LDA run on CaNi3Sb2 [C2/m], (100) surface, 7.1 Å film finished: computed band gap = 0.0 eV
HISS run on S1 Sb2 Te2 [R-3m], free-standing 2D crystal, 2-layer stack finished: computed band gap = 1.0 eV
LDA run on Sn1 Ti6 Zn1 [P4/mmm] finished: computed band gap = 0.0 eV
LDA run on Co2 Cr2 Nb1 V3 [I4mm] finished: computed band gap = 0.0 eV
vdW-DF3-opt1 run on Ga1 Ni1 V1 [I4mm] finished: computed band gap = 0.0 eV
HSE12s run on Au1 Ni1 Pd2(11-20) slab [R-3m], 4.1 Å thick film finished: computed band gap = 0.0 eV
HSE06 run on In1 Pt1 Ta1 [F-43m] finished: computed band gap = 1.5 eV
r²SCAN-L run on Cu1 Li2 S4 Sb1 [Pc] finished: computed band gap = 1.1 eV
HSE06 run on TiAuAl [F-43m] finished: computed band gap = 1.1 eV
LDA run on Hg3 S1 Te2(1 0 0) slab [Imm2], 4.5 Å thick film finished: computed band gap = 1.5 eV
HISS run on Ca1 K2 S4 Sn2(1 0 0) slab [C2/m], 6.5 Å thick film finished: computed band gap = 2.5 eV
HSE12s run on Hf2 S2 Se1 Ta1 Te5 Ti1 [Pm] finished: computed band gap = 0.0 eV